{"formula": "cubic cobalt aluminide (CoAl)", "sg": "Pm-3m", "case": "unsupported 3.99-nm-thick nanosheet with (110) faces, made, 20 atomic layers, 300 K, current along [001]", "xc": "RPBE on rescaled PBEsol geometries", "remark": "not checked against measurements", "ballistic-limit G/W [G₀/nm]": 25.5, "ballistic conductance per unit area [×10¹⁵ S/m²]": 0.487, "(G_bal/A)/(G_bal/A)_bulk": 1.04, "conductivity normalised by its bulk value at the same constant τ": 0.854}